Calculated properties

With r²SCAN molecular dynamics, we obtain for the recoil ejection of Hf from the surface of hydroxylated monoclinic HfO2(001), with 7.6 bridging OH per nm², then modified (OH replaced by F: 5.7 per nm²) (kick along the outward normal to the Hf atom, which has 4 Hf-O and 2 Hf-F bonds to the surface and lies 1.16 Å below the highest atom, 1.06 nm² cell at 0 K, one trajectory after a recoil of 21.52 eV, the departing fragment being the kicked atoms with any ligands that hung on them, less any that have broken away) (remark: may be off, as the trajectory didn't conserve energy well) a total on-site magnetic moment of the departing fragment's atoms at 11.8 fs of 0.00 μ_B, a total on-site magnetic moment of the departing fragment's atoms at 22.3 fs of 0.00 μ_B, a total on-site magnetic moment of the departing fragment's atoms at 35.8 fs of 0.00 μ_B, a total on-site magnetic moment of the departing fragment's atoms at 49.3 fs of 0.00 μ_B, a total on-site magnetic moment of the departing fragment's atoms at 65.8 fs of 0.00 μ_B and a total on-site magnetic moment of the departing fragment's atoms at 85.3 fs of 0.00 μ_B.